crystal	symmetry	functional	result
monoclinic PdNi3Si4	No. 11	DFT (r2SCAN)	C46 -8.7 GPa
tetragonal AlGa5Ti4	No. 83	DFT (r2SCAN)	C11 212 GPa; C12 63.4 GPa; C13 81.1 GPa; C33 206 GPa; C44 108 GPa; C66 68.6 GPa
tetragonal Ga3PdMg4	No. 123	DFT (r2SCAN)	C11 111 GPa; C12 24.2 GPa; C13 62.3 GPa; C33 64.6 GPa; C44 42.7 GPa; C66 2.5 GPa
C7H5ClN2O2	P-1	r²SCAN+rVV10	C11 26.0 GPa; C12 12.9 GPa; C13 7.4 GPa; C22 14.9 GPa; C23 3.8 GPa; C33 27.4 GPa
hexagonal CuNiMo	No. 187	DFT (r2SCAN)	C11 399 GPa; C12 169 GPa; C13 123 GPa; C33 495 GPa; C44 71.0 GPa
Fe2Co2Ni2GaAl	P-4m2	DFT (r2SCAN)	C11 337 GPa; C12 51.1 GPa; C13 156 GPa; C33 233 GPa; C44 144 GPa; C66 40.4 GPa
orthorhombic InMgSc2	No. 63	DFT (r2SCAN)	C44 13.9 GPa; C55 65.1 GPa; C66 59.3 GPa
tetragonal Ga2IrRuLa	No. 119	DFT (r2SCAN)	C11 197 GPa; C12 98.5 GPa; C13 87.0 GPa; C33 168 GPa; C44 32.9 GPa; C66 70.1 GPa
tetragonal Cu4HfSi2	No. 136	DFT (r2SCAN)	C11 224 GPa; C12 135 GPa; C13 122 GPa; C33 255 GPa; C44 85.8 GPa; C66 86.3 GPa
monoclinic Bi4Pt3	No. 12	DFT (r2SCAN)	C44 22.0 GPa; C55 22.0 GPa; C66 33.3 GPa; C15 -2.3 GPa; C25 -2.4 GPa; C35 4.1 GPa
Rh4Zn5Ge	C2/m	DFT (r2SCAN)	C11 302 GPa; C12 112 GPa; C13 98.9 GPa; C22 257 GPa; C23 150 GPa; C33 253 GPa
orthorhombic Pd3Nb2S8	No. 55	DFT (r2SCAN)	C11 31.1 GPa; C12 13.4 GPa; C13 9.6 GPa; C22 44.7 GPa; C23 11.4 GPa; C33 142 GPa
monoclinic Pt2CoLa8	No. 12	DFT (r2SCAN)	C11 43.9 GPa; C12 17.1 GPa; C13 19.1 GPa; C22 70.9 GPa; C23 21.8 GPa; C33 39.1 GPa
triclinic CuB2S4O16	No. 2	DFT (r2SCAN)	C24 -27.6 GPa; C25 15.8 GPa; C26 -12.6 GPa; C34 -21.6 GPa; C35 4.6 GPa; C36 -3.9 GPa
orthorhombic In9Ag2Ba3	No. 71	DFT (r2SCAN)	C11 82.4 GPa; C12 32.9 GPa; C13 20.1 GPa; C22 60.9 GPa; C23 25.9 GPa; C33 74.3 GPa
orthorhombic CaSr2Te3	No. 71	r²SCAN+rVV10	C11 69.0 GPa; C12 11.6 GPa; C13 33.9 GPa; C22 90.4 GPa; C23 11.6 GPa; C33 69.3 GPa
triclinic AgPS4	No. 2	r²SCAN+rVV10	C24 11.9 GPa; C25 -11.2 GPa; C26 -10.9 GPa; C34 11.1 GPa; C35 -13.0 GPa; C36 -11.9 GPa
tetragonal FeCuSr2O3S	No. 129	DFT (r2SCAN)	C11 179 GPa; C12 84.1 GPa; C13 63.2 GPa; C33 144 GPa; C44 55.5 GPa; C66 72.7 GPa
La2Mg16Al	R3m	DFT (r2SCAN)	C11 87.2 GPa; C12 22.0 GPa; C13 14.3 GPa; C33 95.5 GPa; C44 34.0 GPa; C14 -1.6 GPa
triclinic TaLu3O7	No. 2	DFT (r2SCAN)	C45 18.6 GPa; C46 3.5 GPa; C56 3.4 GPa
scheelite LuLiF4	-	DFT (r2SCAN)	C16 13.0 GPa
orthorhombic Rh5VTi6	No. 65	DFT (r2SCAN)	C11 272 GPa; C12 155 GPa; C13 171 GPa; C22 275 GPa; C23 168 GPa; C33 249 GPa
tetragonal ZnPt5Rh4	No. 123	DFT (r2SCAN)	C11 404 GPa; C12 156 GPa; C13 199 GPa; C33 331 GPa; C44 116 GPa; C66 85.4 GPa
rhombohedral NiKAsO4	No. 148	r²SCAN+U	C15 1.0 GPa